[optPBE-vdW] alpha-Ti (P63/mmc): density of states within about 0.4 eV of the Fermi level = 1.357 states/eV per atom
[rVV10] Y2H2Te3Se (Pm): energy of formation = -0.85 eV/atom
[DFT-HSE06] BaMg₂Zn₂ (C2/m): volume = 27.9 Å³/atom
[DFT-r2SCAN] Mg₈SeSTe₆ (Pm) (remark: doubtful): hole mass (harmonic mean over directions) = 0.611 m_e